r2SCAN gives Zr impurity at the Σ5 (210)[001] symmetric tilt grain boundary in face-centered cubic Rh (solute on the Rh site 1.9 Å away from the interface plane, boundary area of 0.81 nm² per solute atom) (remark: this method missed its lab check) an impurity segregation energy with respect to the substitutional position in bulk Rh (negative = attractive) of -0.58 eV.